{"formula": "cubic boron monoarsenide", "sg": "F-43m", "case": "10 GPa", "xc": "GFN1-xTB (tight binding)", "average electron effective mass [m₀]": 0.33}